Calculated properties

tetragonal Sc₄AlN₅ [I4/mmm]
functional: GGA-PBE
unit-cell edge length a: 3.154 Å
cell parameter along the c axis: 22.08 Å
crystal density: 4.186 g/cc
average nearest-neighbor distance: 2.149 Å
smallest first-neighbour distance of nitrogen: 2.075 Å
distance from N to its farthest first-shell neighbor: 2.309 Å

rhombohedral BaAl₂ZrO₆ [R32]
functional: GGA-PBEsol
electron effective mass m*: 1.45 mₑ

RuCo2 [P-3m1]
functional: GGA-PBEsol
remark: not the ground state
volume per atom: 11 Å³/atom

tetragonal SrCaRu₂O₆ [P4/mmm], at 4 gigapascals
functional: GGA-PBEsol
unit-cell edge length a: 3.864 Å
cell parameter along the c axis: 7.724 Å
crystal density: 6.132 g/cc
average nearest-neighbor distance: 2.085 Å
smallest first-neighbour distance of oxygen: 1.917 Å
distance from O to its farthest first-shell neighbor: 1.945 Å

orthorhombic HfTi₃O₈ [Immm], +1% [010] uniaxial strain
functional: GGA-PBE
theoretical lowest direct band-gap energy E_dir: 2.061 eV

orthorhombic Ti₂GeSi₃ [C222], +5.4% [010]/[001] shear strain
functional: r2SCAN meta-GGA
electronic density of states near the Fermi level (within about 0.4 eV): 0.340 states/eV per atom
strain energy per atom: 11.11 meV atom⁻¹
shear stress τ: 4.484 GPa

trigonal Ge₃SSe₂ [P-3m1]
functional: MACE-MPA-0 (machine-learned potential)
volume per atom: 22 Å³/atom

trigonal GaAlN₂ [P3m1], (0001)-plane biaxial strain: -2.4%, cell clamped out of plane
functional: HSE06@PBE
theoretical electronic band gap: 4.3 eV